an O vacancy near the interface of Al2O3 on Al0.25Ga0.75N(0001), 3.2 Å into the amorphous Al2O3 from interface 2, the N face, (000-1), of Al0.25Ga0.75N against Al2O3, at a site bonded to 3 Al by DFT-HSE06 (remark: one site in one model; includes a wider rearrangement of the stack; not converged with the cell's size; a lower structure may be missing; this method missed its lab check) → energy of the +2/+1 transition level relative to the valence-band edge of Al0.25Ga0.75N 2.81 eV, E_CBM(Al0.25Ga0.75N) − ε(+2/+1) 0.90 eV, +2/+1 CTL referenced to the VBM of amorphous Al2O3 3.59 eV, energy from the +2/+1 transition level up to the amorphous Al2O3 CBM 1.85 eV
V_N near the Si3N4/Al0.25Ga0.75N interface on the polar faces of Al0.25Ga0.75N, 4.0 Å inside the a-Si3N4 layer, measured from interface 2 with the N-face (000-1) of Al0.25Ga0.75N, site bonded to 3 Si atoms by DFT-r2SCAN (remark: one site in one model; a metastable level in HSE06; the defect moves or rebonds away from this site; the same calculation in HSE06 missed its lab check) → energy of the 0/-1 transition level relative to the valence-band edge of Al0.25Ga0.75N 2.20 eV